Computed values

amorphous InGaZnO₄, In atom (bonded to 5 O; to 6 O without the defect; 2.45 Å from the defect) at an O vacancy holding one H (charge +1; as H on metal; the missing O was bonded to 1 In, 1 Ga and 1 Zn; nearest metals Zn at 2.0 Å, Ga at 2.0 Å, In at 2.5 Å, Ga at 2.7 Å and Ga at 3.1 Å) / r2SCAN (remark: such values missed their lab check, which had only other elements; a learned potential made the glass) / C_Q(¹¹⁵In) 249 MHz / asymmetry parameter η of the electric field gradient tensor 0.27